Calculated properties

| compound | symmetry | functional | cell volume per atom [Å3/atom] |
|---|---|---|---|
| LiAgAl2Se4 | I-42m | DFT (r2SCAN) | 23.7 |